DFT results

Crystal, Symmetry, Case, Method, Remark, Result, experimental value
Y2O2Te, I4/mmm, -1.6% biaxial strain in the (110) plane, HSE06, -, calculated min. direct gap 3.066 eV, -
InGaAl3N5, R3m, -1.5% biaxial strain parallel to (0001), CAM-B3LYP, "doubtful: the k-mesh, or the interpolation on it, may be too coarse", calculated min. direct gap 6.425 eV, -
Rb3ClBr2, P-3m1, on the lattice of Cs3ClBr2, HSE06, -, calculated min. direct gap 5.079 eV, -
Cs2ScInBr6, R-3, -, HSEsol+SOC, -, calculated min. direct gap 3.255 eV, -
Sr2SH2, I4/mmm, -, HSE06, -, calculated min. direct gap 3.674 eV, -
zinc-blende CdSe, F-43m, -2.4% uniaxial strain along [111], HSE06, -, calculated min. direct gap 1.435 eV, "unstrained CdSe (zincblende, F-43m): band gap 1.7 eV (300 K)"
3R-tungsten(IV) sulfide, -, +2.4% uniaxial deformation along [1-100], r²SCAN+D3(BJ), -, calculated min. direct gap 1.818 eV, "unstrained WS2 (3R, R3m): smallest direct gap 2.06 eV (77 K, A exciton transition energy, exciton binding not added)"
tetragonal lead(II) titanate, P4mm, +2% biaxial strain parallel to (100), HISS, -, calculated min. direct gap 4.364 eV, -
InAlO3, R32, -, HISS, -, calculated min. direct gap 5.664 eV, -
CaInGeH, P3m1, -, PBE0, -, calculated min. direct gap 2.252 eV, -
Bi2SSeTe, P21/m, -, HSE06+D3(BJ), -, calculated min. direct gap 1.039 eV; directionally averaged hole effective mass (harmonic mean) 0.218 m₀, -
fluorite-type strontium dichloride, -, +2.4% biaxial strain parallel to (111), PBEsol, -, calculated min. direct gap 5.364 eV, unstrained SrCl2 (Fm-3m): band gap 7.5 eV